r²SCAN gives Zr5Ni2Pt (P-4m2) (remark: doubtful: the cell and its end members may not have kept one structure) an energy of mixing from Zr5Pt3 and Zr5Ni3 in the P-4m2 structure of -0.469 meV/atom.